DFT results

compound; symmetry; case; method; remark; result
Rb2AgCoCl6; P-3m1; -; PBEsol; -; "m_h* (harmonic average over directions) 2.859 mₑ; isotropic shear modulus μ (Hill approximation) 5.98 GPa; E_VRH 15.48 GPa; C11 27.88 GPa; C12 8.65 GPa"
1T-NbSe2; P-3m1; -; MACE-MPA-0 (machine-learned potential); doubtful: it includes the strain energy of another functional's geometry; E_f -0.81 eV per atom
hexagonal SrNiO3; P63/mmc; +3% uniaxial strain along [1-100], other dimensions held; HISS; -; calculated bandgap energy 3.76 eV
Pd3Au3In2; Pmmm; -1% uniaxial deformation along [001]; r2SCAN; -; "lattice constant a 4.139 Å; cell parameter along the b axis 4.161 Å; lattice parameter c 7.926 Å; D_calc 13.87 g/cm^3; average nearest-neighbour interatomic distance 2.843 Å; d_min(Pd–first shell) 2.816 Å"